DFT results

At the r²SCAN level, a neutral In-site vacancy in InIr3B [#221] (40-atom cell) shows a density of states within about 0.4 eV of the Fermi level of 0.414 states/eV per atom.

At the r²SCAN+SOC level, neutral interstitial N in Al2AuPtCa [#129] (30-atom cell) shows a density of states within about 0.4 eV of the Fermi level of 0.415 states/eV per atom.

According to r²SCAN, AlCo3Ti2 [#65] has a density of states within about 0.4 eV of the Fermi level of 0.351 states/eV per atom, a spin polarisation near the Fermi level of 81.81 % and a largest spin moment on one atom of 1.161 μB.

According to r²SCAN, GaPd2 [#2] has a density of states within about 0.4 eV of the Fermi level of 0.294 states/eV per atom.

According to BEEF-vdW, Sc on the Ba site in TaBaSe3 [#194] (1 in 6) has a density of states within about 0.4 eV of the Fermi level of 0.418 states/eV per atom.

According to r²SCAN, Zn9CaSr2 [#12] has a density of states within about 0.4 eV of the Fermi level of 0.437 states/eV per atom.

According to GGA-PBEsol, a neutral Hf-site vacancy in Hf2CSi [#194] (32-atom cell) has a density of states within about 0.4 eV of the Fermi level of 0.304 states/eV per atom.

At the r²SCAN level, neutral interstitial O in Ru2BaBP [#107] (25-atom cell) shows a density of states within about 0.4 eV of the Fermi level of 0.281 states/eV per atom.

According to r²SCAN+SOC, neutral antisite Ag on the Mg sublattice in Ag2Au5Mg [#12] (32-atom cell) has a density of states within about 0.4 eV of the Fermi level of 0.283 states/eV per atom.

According to r²SCAN, Nb substituting for Ti in MgTiPt6 [P4/mmm] (1 in 4) has a density of states within about 0.4 eV of the Fermi level of 0.537 states/eV per atom.

According to r²SCAN, a neutral N vacancy in Sc4CN [P2/m] (24-atom cell) has a density of states within about 0.4 eV of the Fermi level of 0.781 states/eV per atom.

According to r²SCAN, a neutral Au-on-Rh antisite in Y3Rh2AuIn3 [P31m] (27-atom cell) has a density of states within about 0.4 eV of the Fermi level of 0.588 states/eV per atom.